| crystal | system | theory | remark | (+3/+2) charge transition level above the a-Al$_{2}$O$_{3}$ VBM [eV] |
|---|---|---|---|---|
| O-deficient site (V_O) with added N close to the a-Al$_{2}$O$_{3}$/a-SiO$_{2}$ interface | distance from interface 1 into the amorphous Al$_{2}$O$_{3}$: 1.2 Å | TASK | one site in one model; one charge is only metastable; the glass itself may hold the carrier; includes a wider rearrangement of the stack; the same calculation in HSE06 missed its lab check | -0.73 |